{"compound": "amorphous SiO2 with a surface OH density of 4.1 nm⁻²", "system": "band of the O-H stretch of hydrogen-bonded OH bonded to Si (one mode per cell) at the reacting site after the step O-H* + (O)2Hf(NEtMe)2* → (O)3Hf(NEtMe)* + HNEtMe (earlier: Hf(NEtMe)4 binds at O-H and loses NEtMe as HNEtMe, then the grafted group loses NEtMe as HNEtMe to another O-H), in-plane cell area of 1.5 nm²", "method": "r2SCAN+rVV10", "remark": "such values missed their lab check in r2SCAN+rVV10; one small patch, and a learned potential made the glass; the product may have lower forms", "harmonic vibrational wavenumber ν̃ [1/cm]": 3586, "harmonic band position after H → D exchange [1/cm]": 2616}